{"formula": "SrCoCmSbO6", "sg": "Cm, No. 8", "xc": "r2SCAN+U", "formation energy [eV/atom]": -2.48}